[r2SCAN] one chlorine atom per cell adsorbed on MnP-type RhSi(010), 142 Å² surface cell (remark: not checked against measurements): share of surface-reflected electrons that conserve k∥ = 0.95, interband reflection probability of electrons = 0.32
[r2SCAN] hcp Ru(10-11) roughened by 0.5 monolayer of its own atoms on random lattice sites, mean of 2 samples, cut with its top layer 0.34 Å above the next, 105 Å² surface cell (remark: not checked against measurements): share of surface-reflected electrons that conserve k∥ = 0.28, interband reflection probability of electrons = 0.63
[r2SCAN] fcc rhodium (100) surface with one adsorbed tantalum atom per cell, 116 Å² surface cell (remark: not checked against measurements): share of surface-reflected electrons that conserve k∥ = 0.70, interband reflection probability of electrons = 0.32
[r2SCAN] bcc Mo(110) with one adsorbed Mo atom per cell, 112 Å² surface cell (remark: not checked against measurements): share of surface-reflected electrons that conserve k∥ = 0.64, interband reflection probability of electrons = 0.25
[r2SCAN] fcc copper (111) surface with one adsorbed silicon atom per cell, 89 Å² surface cell (remark: not checked against measurements): share of surface-reflected electrons that conserve k∥ = 0.49, interband reflection probability of electrons = 0.00
[r2SCAN] (111) surface of CsCl-type NiAl with one F atom per periodic cell adsorbed on its terminating Al plane, 128 Å² surface cell (remark: not checked against measurements): share of surface-reflected electrons that conserve k∥ = 0.91, interband reflection probability of electrons = 0.10
[r2SCAN] CsCl-type RuAl(110) roughened by a two-layer-high mound of about one monolayer of its own atoms, 101 Å² surface cell (remark: not checked against measurements): share of surface-reflected electrons that conserve k∥ = 0.33, interband reflection probability of electrons = 0.45
[r2SCAN] NiSi2(111) (CaF2 structure type, Si termination) + 1 adsorbed S atom per surface unit of the calculation, cut with its top layer 0.78 Å above the next (Ni) layer, 151 Å² surface cell (remark: not checked against measurements): share of surface-reflected electrons that conserve k∥ = 0.95, interband reflection probability of electrons = 0.25
[r2SCAN] D513 Cu2Al3(11-20) with one adsorbed C atom per cell, 142 Å² surface cell (remark: not checked against measurements; a wider cell would probably scatter more): share of surface-reflected electrons that conserve k∥ = 0.67, interband reflection probability of electrons = 0.15